- BaSr2Zn3O6 (C2, No. 5): rigid-ion Morse (force field) V/N 15.9 Å3/atom
- ScYAsBi (R3m, No. 160): DFT (r2SCAN) V/N 25.7 Å3/atom
- Ag8SbP2 (C2/m, No. 12): PET-MAD-S 1.6 (machine-learned potential) V/N 19.2 Å3/atom
- Ca2GeTe3 (Immm, No. 71): MACE-MPA-0 (machine-learned potential) V/N 31.2 Å3/atom
- PtCu5 (P2/m, No. 10): DFT-PBEsol V/N 12.1 Å3/atom
- Te2BiAsCl2 (Cm, No. 8): rVV10 V/N 30.8 Å3/atom
- RuCo2 (Immm, No. 71): MACE-MPA-0 (machine-learned potential) V/N 12.0 Å3/atom
- CaScAuTe3 (P2_1/m, No. 11): DFT-PBEsol V/N 26.3 Å3/atom